DFT results

HSE06 run on CaHfLa2O6 (R3, rhombohedral), Hf-site vanadium, 1 of 4 replaced finished: lattice constant a = 5.869 Å, lattice constant c = 14.60 Å, mean distance from the doped site to its 6 nearest neighbours = 1.967 Å, change in volume per atom = -2.628 %
HSE06 run on Al3AsGa3Sb5 (P3m1, trigonal), neutral Ga-on-Al antisite defect (site 3 of 3), 36-atom simulation cell finished: theoretical widest gap near the Fermi level = 0.670 eV, theoretical gap between filled and empty levels = 0.670 eV
r2SCAN+D3(BJ)-ATM run on CZr3 (R-3m, rhombohedral) finished: density of states within about 0.2 eV of the Fermi level = 0.963 states/eV per atom, mean Fermi velocity = 2.821 10⁵ m/s
HSE06 run on rhombohedral F3Sc (R-3c, rhombohedral), neutral H interstitial, 32-atom simulation cell finished: theoretical widest gap near the Fermi level = 6.426 eV, theoretical gap between filled and empty levels = 6.426 eV, net spin moment of the cell = 1 μB, largest spin moment on one atom = 0.387 μB
HSE06 run on CuPd8 (I4/mmm, tetragonal), (110) slab, 17.3 Å slab finished: theoretical band gap = 0.00 eV
SOGGA run on Ag6InSb (P-6m2, hexagonal), Ag-site Mg (site 1 of 2), 1 of 18 replaced finished: density of states within about 0.4 eV of the Fermi level = 0.293 states/eV per atom
HSE06 run on Br6GeRbSc (P312, trigonal), (11-20) slab, 14.0 Å slab finished: theoretical smallest direct gap = 3.857 eV
MACE-MPA-0 (machine-learned potential) run on SrCaY4O8 (F-43m) finished: formation energy = -3.49 eV/atom
HSE06+D3(BJ) run on AsSe2 (C2/m), S substituting for Se (site 3 of 4), 1 in 24 finished: theoretical widest gap near the Fermi level = 1.095 eV, theoretical gap between filled and empty levels = 1.095 eV
SCAN+rVV10 run on S4Se4TaW3 (Cm, monoclinic), Se-site Cl (site 4 of 4), 1 of 8 replaced (remark: doubtful: it includes the strain energy of another functional's geometry) finished: substitution energy = -1.05 eV
GGA-PBEsol run on Co2Ni4Pd3 (C2/m, monoclinic), (001) slab, 22.0 Å slab finished: net magnetic moment = 0.83 μB/atom
GGA-PBEsol run on Ti2MnIr2NiAl2 (P-4m2), Fe substituting for Ni, 1 in 4 finished: density of states within about 0.4 eV of the Fermi level = 0.502 states/eV per atom
CAM-B3LYP run on chalcopyrite CdGeP2, P-site Si, 1 of 16 replaced (remark: doubtful) finished: theoretical widest gap near the Fermi level = 2.806 eV; vs expt.: undoped CdGeP2 (chalcopyrite, I-42d): band gap 1.8 eV (298 K)
HSE06 run on BiLaSbY (R3m, rhombohedral), Sb-site As, 1 of 7 replaced finished: density of states within about 0.4 eV of the Fermi level = 0.113 states/eV per atom
GGA-PBEsol run on Co2Cu2MgY (Imm2, orthorhombic) finished: density of states within about 0.4 eV of the Fermi level = 0.725 states/eV per atom, spin polarisation near the Fermi level = -30.08 %, largest spin moment on one atom = 0.939 μB
r²SCAN run on Fe3Pd2Pt (Pmmm, orthorhombic), (110) slab, 6.5 Å slab (remark: doubtful: it includes the strain energy of another functional's geometry) finished: surface energy = 1.80 J/m2